First-principles data

[ωB97X-D3(BJ)] oxidative addition reaction Rh(CH2CHCH2)(CO)2 + SiHCl3 → RhH(CH2CHCH2)(SiCl3)(CO)2 in the gas phase: entropy change from separated reactants to the transition state on the singlet potential energy surface at 298 K and 1 bar = -178.8 J/(mol K), ZPE correction to the singlet barrier height measured from the isolated reactants = 1.9 kJ mol⁻¹
[PBEsol on r2SCAN geometries] amorphous BN (sp²-bonded) containing one interstitial Sb atom, in the 0 charge state, mean over the most stable site of each cell (remark: not checked against measurements; the glass is a bond-switching model; the guest binds to a flaw of the glass in some cells; the glass settled further in some cells): incorporation energy with respect to bulk Sb = 1.05 eV, solution energy relative to a free antimony atom = -2.05 eV
[RPBE//r2SCAN+rVV10] amorphous SiO2 with 4.1 F per nm², etch step (*O)SiF3 + CF3(g) → *O• + SiF3(CF3)(g) (CF3• breaking the last Si-O back bond, from the Si side; once the site has reacted with 2 HF), at a site where one Si atom starts bonded to F at 1.56, F at 1.57, F at 1.57, O at 1.60 Å, 1.45 nm² cell (remark: r2SCAN+rVV10 missed its lab check on barriers; a lower path may exist; one patch of a glass that a learned potential made; one site of one small amorphous model; other bonds change too; semilocal DFT tends to lower or remove radicals' barriers; the surface is metastable, as it has a lower form): transition-state energy relative to the adsorbed products = 0.55 eV, overall energy barrier, desorption included (largest energy rise from any state to any later state) = 3.12 eV
[DD-PBE0 on HSE06 geometries] wurtzite GaN (P63mc), Ca on Ga's site next to Fe on Ga's site, charge -1, spin 5/2, about Cs symmetry, nucleus: Fe with 4 N at 1.89 to 2.00 Å, part of the defect and with the most spin: site spin magnetisation (Voronoi-cell integration) = 4.025 electrons
[RPBE//rev-vdW-DF2] CH2OH adsorbed on Mo(110) precovered with 8.0 O per nm², 1.12 nm² cell (remark: the same calculation in rev-vdW-DF2 missed its lab check on clean surfaces): E_form (ref. CH4(g), H2O(g), H2(g)) = 1.74 eV, change in adsorption energy relative to the clean surface (positive = weaker binding) = 0.41 eV
[r2SCAN + T-matrix and Boltzmann transport] sapphire (aluminum oxide), Al-site Fe (Fe_Al), defect conc. 1E20/cm3, q = +1, 2 unpaired e⁻, directional avg., excl. free-carrier scattering (remark: this method missed its lab check on dopants that give free carriers; the defect's scattering is probably a little low; leaves out scattering by the defect's spin or reorientation; the change in the bonds probably reaches beyond the atoms calculated): lattice contribution to thermal conductivity at 300 K including boundary scattering with L_b = 20 nm = 12.1 W/m·K, lattice contribution to thermal conductivity at 300 K including boundary scattering with L_b = 100 nm = 20.1 W/m·K, lattice contribution to thermal conductivity at 300 K including boundary scattering with L_b = 1000 nm = 29.8 W/m·K
[LDA on r2SCAN+rVV10 geometries] a shorted capacitor of polar (Pca21) Hf0.5Zr0.5O2 (001) between Mo(110) electrodes, 8 cation planes thick, ordered alloy, bcc Mo strained to fit the film, abrupt single-domain model, polarization counted from cubic fluorite, with Nb in place of the metal of the electrode's first plane at its top interface, at the top electrode (remark: the same calculation in r2SCAN+rVV10 missed its lab check; includes any change in the interface's bonding): n-type SBH difference between polarization states (away from minus toward the electrode) = -0.15 eV
[r2SCAN-D4/SMD//B3LYP-D4] wet-etch step in which HCl in water breaks the Ge-Se bond of the GeSe cluster model GeH2(OH)-SeGeH3, 1 M pre-complexed etchant, +3 explicit H2O, associative route (remark: this method missed its lab check): ΔG‡(25 °C, largest rise from reactants or any earlier minimum) = 58.8 kJ mol⁻¹, log10(k_Eyring/s⁻¹) per bond at 25 °C with 1 mol/L pre-associated etchant = 2.5
[r2SCAN+rVV10] single W atom adsorbed on Os(0001) (remark: this method missed its lab check on barriers): lowest-barrier direction's hop activation energy = 0.707 eV
[ωB97M-V/SMD//B3LYP-D4] the aqueous cleavage of the Ta-O bond of TaO(OH)2-OTaO(OH)2 (a cluster model of Ta2O5) by acetic acid, 3 further explicit waters, etchant at 1 mol/L, a path on which the metal first binds the new group (remark: this method missed its lab check; includes the metal's uptake of water; the metal may hold too few waters; forms with a further bridge, which can be much lower, were left out): Gibbs free energy of association of the separated reactants into the reactant complex at 25 °C = -74.7 kJ mol⁻¹, ΔG(separated reactants → Int3, 25 °C) with the bond unbroken and a new metal-bound group other than H₂O = -56.7 kJ mol⁻¹
[r2SCAN on HSE06 geometries] bixbyite indium(III) oxide, In-site Au (Au_In), charge +1, spin 1/2, on the In site with 6 O at a mean 2.18 Å, about Ci symmetry, nucleus: O with 3 In at 2.13 to 2.20 Å and 1 Au at 2.27 Å, 2.27 Å from the atom with the most spin, mean of 2 alike (remark: this charge is never the stable one; in a test radical the isotropic part was over 25% off the all-electron value): ¹⁷O hyperfine coupling (A_xx + A_yy + A_zz)/3 = -90.1 MHz, axial component of the ¹⁷O hyperfine tensor, (A∥ − A_iso)/2 = -37.9 MHz
[r2SCAN meta-GGA] zincblende gallium(III) arsenide (F-43m), defect pair of a Ga antisite on the As site and the Li interstitial (Ga_As–Li_i), charge-state-specific ground-state geometry: lowest eigenvalue of the elastic dipole tensor in charge state 0 (positive for lattice expansion) = 0.7 eV, second-largest principal component of the elastic dipole tensor for charge state 0 (positive if the defect expands the lattice) = 6.3 eV, largest principal value of the elastic dipole tensor in charge state 0 (positive for lattice expansion) = 7.8 eV
[r2SCAN meta-GGA] Ge atom dissolved interstitially in amorphous La2O3, average of the lowest-energy sites of the cells (remark: not checked against measurements; a learned potential made the glass): (+4/+2) transition level above the valence band = 1.61 eV
[PBEsol ΔSCF on r2SCAN+rVV10 geometries] HfO2(-111) (monoclinic, clean surface), N atom (in C8H24N4Ta; bonded to 2 C and Ta, and to Hf of the surface; one of 2 alike) of the adsorbed product of the step Ta(NMe2)5 → Ta(NMe2)4* + NMe2*, adsorbed at a surface density of 0.76 × 10¹⁴ per cm² (remark: not checked against measurements; the product may have lower forms): N 1s core-level shift vs. N bonded to 2 C and Ta in gas-phase Ta(NMe2)5, averaged over 5 such atoms = 0.57 eV
[r2SCAN+rVV10] clean Ge(100)-p(2×2) surface with asymmetric dimers, surface Ge atom (bonded to 3 Ge, and to Ti of the adsorbate; 0.3 Å below the adsorbate-free surface's top heavy atom) beside intact adsorbed Ti(NMe2)4, adsorbed at a surface density of 0.78 × 10¹⁴ per cm²: Ge-Ge bond length (min) = 2.44 Å, length of the longest germanium–germanium bond = 2.49 Å, interatomic distance of the Ge-Ti bond (substrate to adsorbate) = 2.82 Å
[harmonic transition-state theory on rev-vdW-DF2] reaction SiH3CH3* → CH3* + SiH3* on Si-terminated IrSi(011) (axes b < a < c) precovered with 4.4 PF3 per nm², supercell area of 1.57 nm² (remark: this method missed its lab check on clean surfaces' barriers): log10 k_fwd (s⁻¹) at 200 °C = -8.8, log10 k_fwd (s⁻¹) at 300 °C = -5.5, log10 k_fwd (s⁻¹) at 400 °C = -3.2, log₁₀ of the reaction probability per gas-surface collision at 300 °C, without blocking by the layer = -18.5